Relaxed structures from a DFT study of randomly placed Al vacancies in Ni3Al (Pm-3m); 2.9 per 100 lattice sites, or 12% of the Al sites, begun with parallel moments

They can include metastable forms, forms that only their symmetry keeps from distorting, and reference structures, such as a clean host or a free molecule. Many lattices were held, and may come from another functional. Learned potentials proposed many of the starting structures, and made any amorphous part.

A periodic cell (46 Al and 156 Ni atoms, net moment 6.4 μB), relaxed in PBEsol with the lattice free:
202
Lattice="0.0008 -10.5193 -6.9818 0.0004 -7.0125 10.4719 -13.9945 0.001 0.0001" pbc="T T T"
Ni -8.766 -10.519 -5.254
Ni -5.258 -10.52 -5.252
Ni -10.493 -8.724 -5.294
Ni -7.01 -8.732 -5.3
Ni -12.229 -10.516 -5.235
Ni -1.735 -10.518 -5.232
Ni -13.981 -8.767 -5.241
Ni -3.501 -8.765 -5.249
Ni -12.207 -12.301 -3.481
Ni -8.787 -12.293 -3.494
Ni -5.252 -12.269 -3.492
Ni -1.737 -12.273 -3.479
Al -13.969 -10.512 -3.468
Al -10.494 -10.5 -3.502
Al -7.02 -10.517 -3.514
Al -3.5 -10.515 -3.49
Ni -5.27 -8.759 -3.51
Ni -1.737 -8.76 -3.486
Ni -12.229 -8.748 -3.491
Ni -8.752 -8.748 -3.517
Al -13.978 -7.017 -3.505
Al -10.489 -7.014 -3.507
Al -7.013 -7.005 -3.533
Al -3.506 -7.018 -3.501
Ni -1.743 -5.274 -3.496
Ni -8.785 -14.012 -1.759
Ni -10.488 -12.294 -1.756
Ni -5.266 -7.014 -1.751
Ni -10.494 -5.269 -1.758
Ni -7.008 -5.266 -1.757
Ni -3.498 -5.269 -1.753
Ni -12.245 -3.515 -1.767
Ni -8.757 -3.521 -1.768
Ni -5.253 -3.517 -1.755
Ni -1.731 -3.512 -1.753
Ni -5.257 -14.014 -1.732
Ni -1.737 -14.029 -1.726
Ni -13.973 -12.281 -1.739
Ni -7.017 -12.272 -1.741
Ni -3.503 -12.267 -1.728
Ni -12.222 -10.515 -1.732
Ni -8.757 -10.521 -1.742
Ni -5.266 -10.517 -1.741
Ni -1.741 -10.512 -1.731
Ni -10.485 -8.756 -1.73
Ni -7.012 -8.767 -1.749
Ni -3.507 -8.76 -1.74
Ni -13.979 -8.731 -1.708
Ni -12.258 -7.012 -1.714
Ni -8.744 -7.011 -1.747
Ni -1.72 -7.015 -1.722
Ni -13.983 -5.295 -1.722
Al -13.962 -14.024 0.007
Al -10.486 -14.027 0.027
Al -7.026 -14.005 0.03
Al -3.508 -14.027 0.019
Ni -12.215 -12.284 0.017
Ni -8.752 -12.281 0.04
Ni -5.274 -12.267 0.027
Ni -1.743 -12.269 0.007
Al -13.98 -10.517 0.002
Al -10.479 -10.533 0.04
Al -7.01 -10.529 0.028
Al -3.51 -10.505 0.02
Ni -8.741 -8.775 0.026
Ni -5.267 -8.77 0.017
Ni -12.255 -8.74 0.009
Ni -1.722 -8.735 0.001
Al -10.49 -7 0.019
Al -7.006 -7.017 0.025
Al -3.503 -7.013 0.001
Ni -12.266 -5.277 -0.002
Ni -8.759 -5.253 0.007
Ni -5.252 -5.263 0.002
Ni -1.708 -5.289 -0.006
Al -13.976 -3.494 -0.009
Al -10.513 -3.521 -0.008
Al -7.015 -3.513 0.008
Al -3.481 -3.519 -0.006
Ni -12.242 -1.756 -0.01
Ni -8.77 -1.77 -0.007
Ni -5.25 -1.762 -0.007
Ni -1.727 -1.747 -0.01
Al -7.012 -0.012 -0.006
Ni -13.98 -15.809 1.708
Ni -3.504 -15.781 1.741
Ni -1.741 -14.03 1.737
Ni -13.984 -12.273 1.746
Ni -1.738 -10.507 1.743
Ni -13.985 -8.725 1.712
Ni -12.271 -7.005 1.722
Ni -1.706 -7.01 1.716
Ni -13.984 -5.28 1.719
Ni -3.484 -5.267 1.745
Ni -5.241 -3.505 1.746
Ni -1.729 -3.51 1.742
Ni -7.014 -1.76 1.743
Ni -3.488 -1.752 1.74
Ni -10.488 -15.741 1.792
Ni -7.01 -15.74 1.796
Ni -12.212 -14.03 1.783
Ni -5.294 -14.019 1.797
Ni -10.486 -12.318 1.823
Ni -3.505 -12.265 1.755
Ni -12.239 -10.517 1.755
Ni -8.703 -10.527 1.827
Ni -5.299 -10.517 1.807
Ni -10.495 -8.764 1.762
Ni -7.005 -8.787 1.8
Ni -3.497 -8.758 1.754
Ni -8.758 -7.001 1.77
Ni -5.252 -7.008 1.762
Ni -10.512 -5.235 1.776
Ni -7.007 -5.245 1.761
Ni -12.225 -3.51 1.774
Ni -8.794 -3.506 1.775
Ni -13.977 -1.756 1.761
Ni -10.508 -1.782 1.767
Ni -8.744 -14.023 1.855
Ni -7.005 -12.28 1.853
Ni -12.229 -15.771 3.479
Ni -5.27 -15.764 3.482
Ni -1.739 -15.791 3.477
Ni -8.753 -15.748 3.485
Al -3.496 -14.025 3.481
Al -0.001 -14.046 3.469
Ni -12.233 -12.293 3.487
Ni -8.72 -12.301 3.491
Ni -5.285 -12.275 3.488
Ni -1.745 -12.271 3.482
Al -13.986 -10.5 3.489
Al -10.504 -10.515 3.496
Al -3.494 -10.513 3.491
Ni -8.736 -8.769 3.499
Ni -5.269 -8.77 3.497
Ni -12.257 -8.747 3.496
Ni -1.724 -8.747 3.494
Al -13.979 -6.997 3.499
Al -10.518 -7.008 3.499
Al -7.012 -6.981 3.499
Al -3.477 -7.012 3.5
Ni -1.728 -5.27 3.502
Ni -12.23 -5.242 3.5
Ni -8.791 -5.22 3.498
Ni -5.244 -5.249 3.499
Al -13.987 -3.525 3.504
Al -7.008 -3.496 3.49
Al -3.489 -3.504 3.498
Ni -8.742 -14.029 5.121
Ni -6.999 -12.287 5.124
Ni -12.216 -14.032 5.184
Ni -5.287 -14.026 5.175
Ni -1.747 -14.032 5.223
Ni -13.99 -12.284 5.221
Ni -10.487 -12.325 5.158
Ni -3.504 -12.274 5.219
Ni -12.245 -10.524 5.229
Ni -8.699 -10.529 5.159
Ni -5.297 -10.523 5.177
Ni -1.737 -10.516 5.237
Ni -10.495 -8.761 5.232
Ni -7.005 -8.783 5.197
Ni -3.498 -8.764 5.234
Ni -8.755 -6.995 5.233
Ni -5.259 -7.003 5.237
Ni -10.498 -5.227 5.222
Ni -7.012 -5.232 5.242
Ni -12.205 -3.508 5.218
Ni -13.986 -8.73 5.275
Ni -12.267 -7.002 5.276
Ni -1.707 -7.01 5.278
Ni -13.979 -5.283 5.278
Ni -3.497 -5.26 5.254
Ni -8.742 -12.289 6.935
Al -10.485 -10.539 6.928
Ni -12.233 -12.295 6.961
Ni -5.267 -12.279 6.952
Al -13.986 -10.539 6.981
Al -7.004 -10.539 6.951
Al -3.504 -10.52 6.961
Ni -8.741 -8.775 6.958
Ni -5.265 -8.776 6.967
Ni -12.257 -8.747 6.972
Ni -1.724 -8.75 6.979
Al -10.487 -6.987 6.983
Al -7.009 -7.004 6.98
Al -3.506 -7.013 6.982
Ni -12.239 -5.26 6.99
Ni -1.721 -5.28 6.986
Ni -8.752 -5.23 7.001
Ni -5.274 -5.245 6.995
Ni -10.497 -8.773 8.699
Ni -7.009 -8.78 8.718
Ni -3.495 -8.769 8.714
Ni -13.982 -8.736 8.685
Ni -12.259 -7.01 8.688
Ni -8.751 -7.013 8.729
Ni -5.264 -7.016 8.725
Ni -1.713 -7.015 8.685
Al -13.977 -7.008 10.466
Al -10.508 -7.027 10.459
Al -3.49 -7.013 10.454

A periodic cell (46 Al and 156 Ni atoms, net moment 3 μB), relaxed in PBEsol with the lattice free:
202
Lattice="-10.5026 -7.0108 -3.4953 -7.0044 3.5105 10.4832 -3.5049 10.5206 -6.987" pbc="T T T"
Ni -12.308 3.511 -8.685
Ni -10.53 5.261 -8.711
Ni -8.759 7.011 -8.725
Ni -12.299 1.777 -6.974
Al -10.522 3.512 -6.975
Ni -12.33 5.254 -6.98
Ni -8.752 5.261 -6.977
Al -10.515 7.01 -6.981
Al -6.984 7.014 -6.98
Ni -5.231 8.776 -6.987
Ni -14.014 1.789 -5.252
Ni -12.308 3.512 -5.272
Ni -14.017 5.236 -5.297
Ni -10.522 5.268 -5.251
Ni -12.325 7.007 -5.296
Ni -10.523 -1.768 -5.238
Ni -12.279 -0.008 -5.233
Ni -8.771 -0.007 -5.23
Ni -10.526 1.753 -5.234
Ni -6.999 1.755 -5.228
Ni -15.745 3.508 -5.241
Ni -8.759 3.511 -5.231
Ni -6.982 5.259 -5.223
Ni -8.742 7.018 -5.234
Ni -5.225 7.014 -5.225
Ni -6.98 8.779 -5.232
Ni -3.497 8.79 -5.209
Ni -5.201 10.522 -5.198
Al -10.495 -7.002 -3.495
Al -10.52 -3.506 -3.479
Ni -12.271 -1.761 -3.456
Ni -8.773 -1.759 -3.474
Al -14.018 0.006 -3.485
Al -10.535 -0.012 -3.46
Al -6.995 0.007 -3.485
Ni -15.772 1.786 -3.486
Ni -12.28 1.754 -3.483
Ni -8.763 1.752 -3.489
Ni -5.202 1.784 -3.489
Al -14.011 3.508 -3.483
Al -10.528 3.513 -3.502
Al -6.992 3.506 -3.492
Ni -15.788 5.234 -3.52
Ni -5.2 5.222 -3.485
Ni -1.79 5.212 -3.49
Ni -12.282 5.264 -3.506
Ni -8.747 5.268 -3.492
Al -14.037 7.002 -3.518
Al -10.518 7.013 -3.507
Al -6.963 7.029 -3.477
Al -3.501 7.005 -3.483
Ni -8.737 8.769 -3.487
Ni -5.209 8.81 -3.482
Al -6.998 10.519 -3.491
Ni -3.485 1.784 -1.762
Ni -15.798 3.522 -1.782
Ni -8.75 3.511 -1.751
Ni -5.202 3.503 -1.758
Ni -1.781 3.501 -1.763
Ni -17.518 5.253 -1.801
Ni -14.032 5.268 -1.761
Ni -15.791 7.021 -1.775
Ni -12.271 7.017 -1.758
Ni -14.03 8.766 -1.767
Ni -10.501 8.765 -1.752
Ni -10.504 -5.261 -1.675
Ni -12.2 -3.514 -1.654
Ni -8.812 -3.506 -1.686
Ni -10.513 -1.766 -1.687
Ni -7.005 -1.753 -1.731
Ni -14.006 -1.731 -1.662
Ni -15.729 0.004 -1.694
Ni -12.303 0.008 -1.688
Ni -8.755 0.009 -1.733
Ni -5.231 0.009 -1.744
Ni -14.022 1.748 -1.723
Ni -10.516 1.759 -1.734
Ni -6.987 1.767 -1.746
Ni -12.271 3.519 -1.742
Ni -6.977 5.249 -1.744
Ni -3.497 5.224 -1.749
Ni -10.505 5.268 -1.749
Ni -8.728 7.015 -1.738
Ni -5.236 7.011 -1.736
Ni -6.982 8.806 -1.71
Ni -8.724 10.52 -1.725
Ni -6.993 12.236 -1.74
Ni -12.187 -5.301 0.014
Al -13.991 -3.537 0.018
Ni -12.243 -1.75 0.004
Ni -8.775 -1.762 0.006
Ni -5.24 -1.751 0.004
Al -10.502 0.027 0.004
Al -6.995 0.013 0.013
Al -3.476 0.013 0.01
Ni -15.761 1.759 -0.011
Ni -12.289 1.756 -0.003
Ni -8.738 1.771 0.008
Ni -5.234 1.77 0.017
Ni -1.736 1.764 0.02
Al -17.518 3.518 -0.003
Al -14.036 3.527 -0.012
Al -10.503 3.512 0.007
Al -6.977 3.507 0.002
Ni -5.23 5.248 0.031
Ni -19.261 5.271 -0.005
Ni -15.789 5.271 -0.007
Ni -12.265 5.27 -0.004
Ni -8.732 5.251 0.004
Al -17.537 7.019 0.004
Al -14.025 7.023 -0.005
Al -10.492 7.022 -0.01
Al -6.973 6.998 0.026
Ni -15.779 8.769 0.002
Ni -12.261 8.774 -0.013
Ni -8.715 8.794 -0.007
Al -10.504 10.534 -0.025
Ni -8.736 12.274 -0.029
Al -3.485 3.513 0.072
Ni -12.202 -3.516 1.668
Ni -10.512 -1.768 1.692
Ni -7.005 -1.762 1.744
Ni -14.007 -1.72 1.66
Ni -15.736 0.009 1.682
Ni -12.295 0.016 1.686
Ni -8.748 0.01 1.749
Ni -14.025 1.74 1.706
Ni -17.518 1.752 1.742
Ni -10.509 1.769 1.746
Ni -15.772 3.517 1.745
Ni -12.274 3.515 1.738
Ni -14.02 5.272 1.747
Ni -10.501 5.257 1.747
Ni -12.25 7.021 1.743
Ni -8.741 7.015 1.741
Ni -14.006 8.77 1.75
Ni -10.495 8.78 1.728
Ni -7.003 8.791 1.723
Ni -12.247 10.526 1.742
Ni -8.718 10.532 1.698
Ni -10.495 12.28 1.729
Ni -5.246 -0.002 1.757
Ni -3.482 1.749 1.782
Ni -6.993 1.786 1.788
Ni -19.273 3.509 1.761
Ni -8.715 3.512 1.784
Ni -5.274 3.501 1.817
Ni -6.995 5.229 1.798
Ni -17.53 5.273 1.765
Ni -15.773 7.023 1.759
Al -14.004 -3.482 3.416
Ni -8.773 -1.765 3.475
Ni -15.753 -1.743 3.455
Ni -12.27 -1.747 3.452
Al -17.497 -0.006 3.46
Al -14.014 0.006 3.472
Al -10.523 0.001 3.457
Al -6.995 -0.011 3.5
Ni -15.765 1.749 3.487
Ni -12.275 1.754 3.48
Ni -8.732 1.782 3.49
Ni -5.26 1.752 3.503
Al -17.539 3.503 3.505
Al -14.021 3.505 3.489
Al -10.513 3.516 3.493
Ni -8.74 5.248 3.491
Ni -15.769 5.264 3.508
Ni -12.253 5.269 3.494
Ni -5.27 5.254 3.494
Al -13.994 7.021 3.51
Al -10.494 7.013 3.481
Al -7.02 7.034 3.487
Ni -12.234 8.766 3.497
Ni -8.757 8.776 3.483
Al -10.489 10.528 3.492
Ni -15.75 -3.493 5.213
Ni -17.506 -1.737 5.227
Ni -14.019 -1.746 5.226
Ni -15.767 0.003 5.238
Ni -12.27 0.002 5.233
Ni -8.758 -0.001 5.217
Ni -14.017 1.755 5.248
Ni -10.509 1.758 5.222
Ni -7.004 1.78 5.204
Ni -12.252 3.512 5.244
Ni -8.726 3.514 5.203
Ni -5.284 3.508 5.179
Ni -7.009 5.242 5.188
Ni -10.497 5.282 5.257
Ni -12.211 7.012 5.274
Ni -8.779 7.012 5.253
Ni -10.496 8.737 5.265
Ni -15.777 -1.746 7.002
Al -14.03 0.003 7.011
Al -10.509 -0.001 6.98
Ni -12.253 1.758 6.993
Ni -8.748 1.762 6.97
Al -10.488 3.508 6.977
Al -7 3.518 6.97
Ni -8.776 5.292 6.975
Ni -10.493 1.761 8.735
Ni -8.747 3.52 8.727

A periodic cell (46 Al and 156 Ni atoms, net moment 5.9 μB), relaxed in PBEsol with the lattice free:
202
Lattice="-3.4976 10.4951 0.0006 -0.001 -0.0012 -13.9647 -13.9948 -3.4998 -0.0013" pbc="T T T"
Ni -6.972 -1.701 -12.283
Ni -5.23 -0.003 -12.312
Ni -1.798 0.008 -12.27
Ni -6.974 1.694 -12.294
Ni -3.509 1.736 -12.318
Ni -8.729 3.477 -12.25
Ni -5.196 3.479 -12.311
Ni -1.816 3.494 -12.279
Ni -6.987 5.232 -12.253
Ni -3.513 5.232 -12.267
Ni -8.738 7.006 -12.25
Ni -7.003 8.781 -12.272
Ni -14.019 -1.746 -12.236
Ni -10.481 -1.742 -12.23
Ni -12.255 -0.005 -12.228
Ni -8.711 -0.004 -12.249
Ni -14.016 1.741 -12.234
Ni -10.49 1.732 -12.228
Ni -15.763 3.504 -12.234
Ni -12.244 3.492 -12.226
Ni -10.48 5.247 -12.246
Ni -13.988 5.252 -12.225
Ni -15.747 7.006 -12.222
Ni -12.212 7.01 -12.249
Ni -5.26 7.005 -12.24
Ni -3.516 8.764 -12.232
Ni -12.259 -1.74 -10.476
Ni -8.725 -1.742 -10.486
Al -14.024 -0.003 -10.496
Al -10.492 -0.004 -10.477
Al -6.969 0.001 -10.496
Al -3.509 0.013 -10.504
Al -0.026 0.017 -10.478
Ni -12.257 1.737 -10.474
Ni -8.728 1.738 -10.492
Ni -5.232 1.743 -10.512
Ni -1.775 1.755 -10.494
Al -14.003 3.487 -10.469
Al -10.487 3.492 -10.482
Al -6.973 3.473 -10.524
Al -3.504 3.486 -10.491
Ni -8.736 5.24 -10.495
Ni -5.244 5.229 -10.5
Ni -1.766 5.234 -10.484
Ni -15.753 5.25 -10.475
Ni -12.235 5.252 -10.479
Al -13.984 7.005 -10.478
Al -10.479 7.009 -10.496
Al -6.997 7.002 -10.498
Al -3.512 6.99 -10.489
Ni -8.736 8.759 -10.498
Ni -5.263 8.76 -10.487
Ni -14.012 -1.715 -8.705
Ni -10.497 -1.742 -8.723
Ni -12.279 -0.002 -8.704
Ni -8.73 -0.003 -8.731
Ni -5.237 0.002 -8.73
Ni -1.759 0.008 -8.72
Ni -14.004 1.712 -8.698
Ni -10.493 1.737 -8.725
Ni -6.985 1.744 -8.738
Ni -3.501 1.754 -8.722
Ni -15.75 3.489 -8.721
Ni -12.248 3.494 -8.72
Ni -8.735 3.491 -8.732
Ni -5.251 3.492 -8.733
Ni -1.738 3.497 -8.704
Ni -10.482 5.25 -8.721
Ni -6.995 5.238 -8.739
Ni -3.507 5.237 -8.724
Ni -13.996 5.253 -8.722
Ni -15.761 7.005 -8.724
Ni -12.229 7.003 -8.72
Ni -8.736 6.996 -8.731
Ni -5.258 6.989 -8.734
Ni -10.475 8.746 -8.727
Ni -3.512 8.743 -8.724
Ni -6.998 8.75 -8.729
Ni -12.289 -1.713 -6.98
Ni -8.729 -1.744 -6.97
Al -10.484 -0.004 -6.974
Al -6.98 -0.005 -6.977
Al -3.501 0.001 -6.952
Al -0.017 0.002 -6.975
Ni -15.727 1.711 -6.977
Ni -12.273 1.713 -6.98
Ni -8.73 1.739 -6.973
Ni -5.253 1.744 -6.97
Ni -1.731 1.783 -6.973
Al -13.997 3.495 -6.977
Al -10.489 3.486 -6.971
Al -6.995 3.49 -6.957
Al -3.516 3.497 -6.972
Ni -15.758 5.245 -6.975
Ni -8.73 5.247 -6.958
Ni -5.266 5.244 -6.966
Ni -12.235 5.258 -6.97
Al -14.005 7.016 -6.974
Al -7.002 6.993 -6.964
Al -3.516 6.978 -6.961
Ni -8.731 8.748 -6.959
Ni -5.262 8.734 -6.964
Al -10.459 7.011 -6.94
Ni -14.015 -1.714 -5.255
Ni -12.283 -0.003 -5.258
Ni -14.005 1.708 -5.263
Ni -10.497 -1.737 -5.232
Ni -6.976 -1.713 -5.181
Ni -8.711 -0.006 -5.214
Ni -5.261 0.003 -5.191
Ni -1.761 0.009 -5.223
Ni -10.486 1.728 -5.229
Ni -6.984 1.705 -5.189
Ni -3.51 1.753 -5.219
Ni -15.749 3.487 -5.232
Ni -12.245 3.487 -5.236
Ni -8.717 3.48 -5.203
Ni -5.267 3.484 -5.204
Ni -1.745 3.498 -5.248
Ni -10.474 5.246 -5.21
Ni -3.515 5.237 -5.218
Ni -13.996 5.254 -5.233
Ni -6.994 5.259 -5.177
Ni -15.765 7.007 -5.233
Ni -12.227 7.009 -5.218
Ni -8.7 7.008 -5.154
Ni -5.292 6.991 -5.179
Ni -7.002 8.733 -5.174
Ni -3.515 8.739 -5.218
Ni -12.267 -1.74 -3.491
Ni -8.698 -1.699 -3.483
Al -14.027 -0.002 -3.469
Al -10.498 -0.006 -3.494
Al -3.501 0.023 -3.466
Al -0.038 0.01 -3.48
Ni -12.256 1.732 -3.494
Ni -8.686 1.686 -3.475
Ni -1.777 1.762 -3.467
Al -14.002 3.481 -3.497
Al -10.466 3.474 -3.486
Al -3.529 3.476 -3.468
Ni -12.233 5.246 -3.489
Ni -5.272 5.248 -3.464
Ni -1.77 5.228 -3.478
Ni -15.75 5.253 -3.49
Ni -8.704 5.252 -3.47
Al -13.98 7.019 -3.489
Al -10.48 7.016 -3.47
Al -3.512 6.99 -3.472
Ni -5.295 8.737 -3.474
Ni -8.752 8.802 -3.462
Ni -5.278 1.687 -3.45
Al -6.97 3.458 -3.44
Ni -10.484 -1.735 -1.752
Ni -6.966 -1.641 -1.755
Ni -10.483 1.723 -1.754
Ni -12.24 3.486 -1.753
Ni -10.47 5.245 -1.76
Ni -13.987 5.253 -1.753
Ni -6.986 5.251 -1.761
Ni -15.748 7.008 -1.751
Ni -12.215 7.019 -1.751
Ni -8.681 7.017 -1.806
Ni -5.308 7.008 -1.779
Ni -14.022 -1.745 -1.732
Ni -12.257 -0.005 -1.744
Ni -8.692 -0.007 -1.747
Ni -5.233 0 -1.679
Ni -1.808 0.01 -1.702
Ni -6.973 1.633 -1.712
Ni -14.016 1.739 -1.737
Ni -3.514 1.728 -1.654
Ni -15.758 3.503 -1.744
Ni -8.716 3.462 -1.747
Ni -5.209 3.469 -1.68
Ni -1.823 3.496 -1.689
Ni -3.523 5.234 -1.72
Ni -7.006 8.771 -1.741
Ni -3.52 8.761 -1.749
Al -10.445 7.031 -0.055
Ni -12.247 -1.747 -0.005
Ni -8.691 -1.701 -0.019
Al -14.022 -0.006 -0.004
Al -10.485 -0.006 -0.011
Al -0.016 0.012 -0.006
Ni -12.248 1.739 -0.006
Ni -8.706 1.692 -0.013
Ni -5.225 1.682 -0.014
Ni -1.81 1.743 -0.005
Al -14.001 3.498 -0.007
Al -10.478 3.473 -0.014
Al -6.985 3.468 -0.029
Ni -8.726 5.246 -0.028
Ni -5.241 5.239 -0.019
Ni -1.796 5.242 -0.007
Ni -15.749 5.261 -0.009
Ni -12.223 5.252 -0.017
Al -13.972 7.014 -0.01
Al -7 7 -0.012
Al -3.537 7.025 -0.024
Ni -8.719 8.814 -0.025
Ni -5.3 8.778 -0.015
